Calculations on K3Cl2Br (P-3m1) with DFT-PBE yield a calculated smallest direct gap of 4.700 eV.
With DFT-r2SCAN, we obtain for Li3OCl (Pm-3m) (+0.75% biaxial strain in the (111) plane) a calculated smallest direct gap of 5.534 eV.